alpha-silver antimony disulfide [C2/c] was studied in HSE06 with spin-orbit coupling, where its calculated band gap equals 1.96 eV. When AgSbS2 (C2/c) is measured, the band gap is 1.7 eV (miargyrite).
Within r²SCAN, YTiO3F [C2/m] is found to have a lattice thermal conductivity in its best direction at 300 K by the Boltzmann equation in r2SCAN of 6.09 W/(m K).
BiSbTe2S [R3m] was studied in HSE06+D3, where its calculated band gap equals 0.38 eV.
Within r²SCAN, Ag6MoCl12 [R-3] is found to have a volume of 23.9 Å³/atom.
Within r²SCAN, the (111) surface of PbS2 [Fd-3m] (remark: may be polar) is found to have a surface energy of 0.39 J/m2.
Ti4NbIn3 [I4/mmm] was studied in r2SCAN+rVV10, where its shear modulus equals 51 GPa and its Young's modulus equals 133 GPa.
Within r2SCAN+rVV10, MnTa3Se8 [P-3m1] (remark: the magnetic order is undecided) is found to have a largest atomic moment of 3.92 μB, a magnetisation of 0.00 T, a size of the spin polarisation at Fermi level of 0.00 % and a lead of parallel spins over the best other order of -1 meV per magnetic atom.
PrRu2Al10 [Cmcm] was studied in r²SCAN, where its volume equals 16.4 Å³/atom.
Cu7Al [Fm-3m] was studied in r2SCAN, for the best-conducting or the mean polarisation, where its energy of the lowest plasmon for the best-conducting or the mean polarisation equals 11.21 eV.
Within r2SCAN+rVV10, the (001) surface of Ti2CuSb3 [P-4m2] is found to have a work function of 4.57 eV.
ordered CdSe0.75S0.25 [Pmn21] was studied in r2SCAN+rVV10, where its density equals 5.42 g/cm³, its energy above competing phases equals 2 meV/atom and its cohesive energy equals 2.80 eV/atom.
Cu3SbTe4 [I-42m] was studied in r²SCAN, where its formation energy equals -0.09 eV/atom.